Computed values

BEEF-vdW run on NiWTe (P3m1) finished: elastic constant C13 = 60.66 GPa, elastic constant C33 = 184.2 GPa, elastic constant C44 = 18.42 GPa, Poisson's ratio (Hill average) = 0.334, longitudinal speed of sound in a polycrystal = 3.490 km/s, transverse speed of sound in a polycrystal = 1.742 km/s
GGA-PBEsol run on Hg2GeTe4 (I-4), sheared by +1.12% between the [001] and [100] axes finished: energy relative to the unstrained cell = 0.222 meV/atom, shear stress = 0.203 GPa
HSE06 hybrid DFT run on La2PtPdP2 (P-6m2) finished: lowest optical phonon at the zone centre (negative if imaginary) = 71.20 cm⁻¹
HSE06 hybrid DFT run on CaLi2InS4 (I-42m) (remark: without LO-TO splitting) finished: highest zone-center phonon = 381 cm⁻¹
PET-MAD-S 1.6 (machine-learned potential) run on Pb4CdTe2Se3 (Cm) (remark: doubtful: the cell and its end members may not have kept one structure) finished: energy of mixing from Pb4CdTe5 and Pb4CdSe5 in the I4/m structure = 13.91 meV/atom
PET-OMat-S (machine-learned potential) run on Ba3MoO6 (R-3) (remark: without LO-TO splitting) finished: highest zone-center phonon = 678 cm⁻¹
optPBE-vdW run on Mn2Co (P-3m1) (remark: doubtful) finished: density of states within about 0.2 eV of the Fermi level = 0.865 states/eV per atom, spin polarisation near the Fermi level = 51.64 %, largest spin moment on one atom = 2.833 μB
DFT-LDA run on Ca2AuGa3 (Cm) finished: density of states within about 0.2 eV of the Fermi level = 0.435 states/eV per atom
GGA-PBEsol run on ordered Mg0.6Zn0.4O (C2/m) (remark: doubtful) finished: hole mass (harmonic mean over directions) = 0.968 m_e
r2SCAN meta-GGA run on B1 PbTe, uniaxial [111] strain of +1.2% finished: calculated smallest direct gap = 1.083 eV; vs expt.: unstrained PbTe (rocksalt, Fm-3m): smallest direct gap = 0.32 eV (300 K)
GGA-PBEsol run on Ba2TiTaO6 (P4/mmm) finished: density of states within about 0.2 eV of the Fermi level = 0.217 states/eV per atom, shear modulus (Hill average) = 108.6 GPa, Young's modulus (Hill average) = 271.2 GPa, elastic constant C11 = 318.2 GPa, elastic constant C12 = 112.1 GPa, elastic constant C13 = 102.5 GPa
HSEsol run on ZnS (P3m1), +1% biaxial strain in the (11-20) plane finished: calculated band gap = 3.1 eV; vs expt.: unstrained ZnS (phase not stated): band gap = 3.7 eV (298 K)
GGA-PBEsol run on tetragonal CsAgCl2 (remark: without LO-TO splitting) finished: highest zone-center phonon = 229 cm⁻¹
r2SCAN meta-GGA run on SrCa5P3At3 (Cm), pressurized to 1.5 GPa finished: longest distance from P to its first shell of neighbours = 2.973 Å, change in volume = -3.983 %
r2SCAN meta-GGA run on Ag2AlBTeSe3 (P1) finished: volume = 23 Å³ per atom
HSE06 hybrid DFT run on LaYCN2O2 (P3m1), pressurized to 5 GPa (remark: without LO-TO splitting) finished: highest zone-center phonon = 2180 cm⁻¹